At the PET-MAD (a learned potential) level, O/Al(1 ML)/Cu/Ni(111) (ε = +1.7%) shows an adsorption energy of atomic oxygen at 1/4 monolayer coverage of -4.93 eV, a differential adsorption energy of oxygen on going from 1/4 to 1/2 monolayer of -4.61 eV, a differential O chemisorption energy (1/2 → 1 ML) of -4.32 eV and an out-of-plane O vibration frequency at 1/4 monolayer of 450 cm⁻¹.

At the r2SCAN (VASP) level, oxygen on a monolayer of Tc on Co on Ru(0001) shows an adsorption energy of atomic oxygen at 1/4 monolayer coverage of -3.72 eV, a differential adsorption energy of oxygen on going from 1/4 to 1/2 monolayer of -3.76 eV, a differential O chemisorption energy (1/2 → 1 ML) of -3.16 eV, a work function change at 1/4 ML of -0.09 eV and an out-of-plane O vibration frequency at 1/4 monolayer of 523 cm⁻¹.

According to the mean of r2SCAN and BEEF-vdW, atomic oxygen on a Re monolayer on Ru/Re(0001) at a strain of +1% has an adsorption energy of atomic oxygen at 1/4 monolayer coverage of -3.62 eV, a differential adsorption energy of oxygen on going from 1/4 to 1/2 monolayer of -3.50 eV, a differential O chemisorption energy (1/2 → 1 ML) of -3.20 eV, a work function change at 1/4 ML of 0.05 eV and an energy change on swapping the surface and subsurface layers under oxygen of 0.091 eV per atom.

According to r2SCAN (our DFT code), O* on the Rh(111)-supported Fe monolayer with -3% applied strain has an adsorption energy of atomic oxygen at 1/4 monolayer coverage of -3.81 eV, a differential adsorption energy of oxygen on going from 1/4 to 1/2 monolayer of -2.67 eV, a differential O chemisorption energy (1/2 → 1 ML) of -1.53 eV and a work function change at 1/4 ML of 0.33 eV.